the reaction CH3C(O)2CHC(CH)O* + O* → CH3C(O)2CC(CH)O* + OH* on Ru(10-15) / rev-vdW-DF2 (remark: not checked against measurements) / surface reaction energy ΔE, each adsorbate in its own cell 0.10 eV
a-SiO2 with an OH site density of 4.1 sites/nm², reaction O-H* + ZrCp(NMe2)3 → O-Zr(C5H5)(NMe2)2* + HNMe2 (with further changes of bonds; ZrCp(NMe2)3 = (cyclopentadienyl)tris(dimethylamido)zirconium), in-plane cell area 1.45 nm² / HSE06-D3(BJ)//r2SCAN+rVV10 (remark: not checked against measurements; one patch of a glass that a learned potential made; the gaseous product is hardly bound there; the slab has a lower form) / reaction energy before product desorption, relative to the separated reactants -2.08 eV
the reaction Mo(CH3C(CH2)(CH3)N)((CH3)3CN)(N(CH3)2)2* → Mo((CH3)3CN)(N(CH3)2)2* + CH3C(CH2)(CH3)N* on Mo(321) / optB88-vdW//rev-vdW-DF2 (remark: this method puts whole depositions too far uphill) / surface reaction energy ΔE, each adsorbate in its own cell -1.55 eV
a-HfO2 with an OH site density of 6.7 sites/nm², reaction MoCl5 → MoCl4* + Cl* at a full inhibitor layer of ethanol (bound by EtOH + OH* → C2H5O* + H2O; 5.9 per nm²), in-plane cell area 1.19 nm² / optB88-vdW//r2SCAN+rVV10 (remark: not checked against measurements; a product has no bond to the surface, and might desorb; a surface atom is drawn up, over an unknown barrier; one patch of a glass that a learned potential made) / reaction energy before product desorption, relative to the separated reactants -1.24 eV
the reaction RhO(CH2CHCH2)* → RhO* + CH2CHCH2* on Rh(211) / rev-vdW-DF2 (remark: this method puts whole depositions too far uphill) / surface reaction energy ΔE, each adsorbate in its own cell -0.41 eV
CH3CHOH(ads) → CH2CHOH(ads) + H(ads) on the Ir(111) surface / optB88-vdW//rev-vdW-DF2 (remark: not checked against measurements) / surface reaction energy ΔE, each adsorbate in its own cell -0.14 eV